Simulation summary

Task: estimate the r2SCAN+rVV10 result for a free-standing (110) film of 4 cation layers cut from non-polar orthorhombic (Pbcn) Hf0.5Zr0.5O2 (indexed on a 5.0 × 5.7 × 5.2 Å cell, Hf and Zr in alternate planes, bare) (remark: the same calculation in HSE06 missed its lab check; the k-mesh can miss a band edge).
Answer: ionisation potential from the bulk valence band maximum averaged over the two faces 6.91 eV

Task: estimate the one-shot HSE06 on r2SCAN+rVV10 orbitals and geometries result for an isolated slab with 8 metal-atom layers built from bulk ferroelectric Pca21 ZrO2 in the (101) orientation (polar axis [001], (1×2) surface cell of 74 Å² with 1 × (F⁻ adsorbed on the P+ surface, F substituted for O on the P− surface)) (remark: not checked against measurements; the k-mesh can miss a band edge).
Answer: IE (positive polar face) 7.64 eV, ionisation potential at the negatively polarised face 7.76 eV, EA of the positively polarized surface 2.72 eV, electron affinity of the negative polar surface 2.83 eV and calculated Eg (counting any surface states) 4.92 eV

Task: estimate the one-shot HSE06 on r2SCAN+rVV10 orbitals and geometries result for an isolated slab with 4 metal-atom layers built from bulk ferroelectric Pca21 HfO2 in the (001) orientation (Ps along c, 1 × (F⁻ adsorbed on the + face, F replacing O on the − face) per cell of area 26 Å²) (remark: not checked against measurements; the k-mesh can miss a band edge).
Answer: IE (positive polar face) 7.12 eV, ionisation potential at the negatively polarised face 8.20 eV, EA of the positively polarized surface 2.01 eV, electron affinity of the negative polar surface 3.09 eV and calculated Eg (counting any surface states) 5.11 eV

Task: estimate the one-shot HSE06 on r2SCAN+rVV10 orbitals and geometries result for a (110)-cut slab of B1-AlN (Fm-3m) with 7 cationic layers and vacuum on both sides (bare surfaces) (remark: this method missed its lab check; the k-mesh can miss a band edge).
Answer: ionisation potential from the bulk valence band maximum averaged over the two faces 6.19 eV